formula	space group	system	method	remark	result	experiment
AlInSe2	P-1, triclinic	(100)-oriented surface, 9.9 Å thin film	r2SCAN	-	ionization potential 5.0 eV	-
ZnBe3O4	I-42m, tetragonal	(100)-oriented surface, 8.0 Å thin film	r2SCAN	-	calculated band gap 0.9 eV	-
Ga2Ru2Sc	P4/mbm, tetragonal	Cd_Ga, 1 in every 12 substituted	N12	doubtful: it includes the strain energy of another functional's geometry	substitution energy 1.7 eV	-
MnAuCs2Br6	I4/mmm, tetragonal	(100)-oriented surface, 15.4 Å thin film	PBEsol	-	electron affinity 5.1 eV	-
Bi2Sn4Cu5Au	P3m1, trigonal	-	HSE06	-	density of states within about 0.4 eV of the Fermi level 0.348 states/eV per atom	-
Al3Ag4	R3m, rhombohedral	(11-20)-oriented surface, 4.4 Å thin film	HSE06	-	work function 4.4 eV	-
Nb4Ru8LiIn3	Pm-3m	-	r2SCAN	-	formation energy -0.3 eV per atom	-
Co2CaP2	P4/nmm, tetragonal	(100)-oriented surface, 7.7 Å thin film	LDA	-	calculated band gap 0.0 eV	-
RuHf2Si2	C2/m, monoclinic	-	PBEsol	-	density of states within about 0.2 eV of the Fermi level 0.436 states/eV per atom; shear modulus (Hill average) 98.63 GPa; Young's modulus (Hill average) 250.7 GPa; Poisson's ratio (Hill average) 0.271; longitudinal speed of sound in a polycrystal 5.457 km/s; transverse speed of sound in a polycrystal 3.060 km/s	-
InAuRh2	P4/mmm, tetragonal	Ga_Au, 12.5% Ga doping	r2SCAN	-	lattice constant a 4.426 Å; lattice constant c 3.257 Å; mean distance from the doped site to its 8 nearest neighbours 2.632 Å; change in volume per atom -0.675 %	-
MnBaAs2O8	C2/m, monoclinic	-	r2SCAN	not the ground state	shortest distance between two atoms 1.661 Å	-
caesium bromide	P6_3/mmc, hexagonal	(10-10)-oriented surface, 12.9 Å thin film	r2SCAN	-	ionization potential 5.0 eV	CsBr (Pm-3m): ionisation energy 7.29 eV (photoelectric threshold)
FeCo2Al3	P4/mmm	(110) surface, 6.0 Å film	EAM (force field)	-	surface energy 1.4 J/m²	-
Ni4BC	I422, tetragonal	-	BEEF-vdW	-	density of states within about 0.4 eV of the Fermi level 0.618 states/eV per atom; energy of mixing from Ni2B and Ni2C in the I4/mcm structure 2.064 meV/atom	-
MgLaRu	P31m	neutral H interstitial, 27-atom cell, from the pure elements	r2SCAN	-	formation energy -0.7 eV	-
PtCo6Rh	P4/mmm, tetragonal	-	PBEsol	-	volume 11 Å³ per atom	-
Y8SiAs4S3	R-3m	Sb substituting for As (site 1 of 2), 1 in 8	SG4	-	density of states within about 0.4 eV of the Fermi level 0.249 states/eV per atom	-
PdRh2Si2	P4/mbm, tetragonal	(101)-oriented surface, 10.3 Å thin film	SevenNet-0 (machine-learned potential)	-	surface energy 1.3 J/m²	-
TlSmSe2	R-3m, rhombohedral	(11-20)-oriented surface, 4.2 Å thin film	PBEsol+SOC	-	work function 4.8 eV	-
InAgAuY	-	(110) slab, about 10 Å thick, with cadmium in place of the outermost silver	r2SCAN	-	calculated band gap 0.0 eV	-
Cu2AgPd3	P4/mmm, tetragonal	neutral Ag_Cu, supercell size: 24 atoms, reference: pure elements	HSE06	doubtful: it includes the strain energy of another functional's geometry	formation energy 0.6 eV	-
TiTaNbRu3	P4mm	-	vdW-DF2	-	calculated band gap 0.0 eV	-
RuAsTe	P2_1/c, monoclinic	(001)-oriented surface, 11.7 Å thin film	HLE16	doubtful	work function 5.7 eV	-
Ga4TeSe2S	Pm	-	LDA	-	volume 25 Å³ per atom	-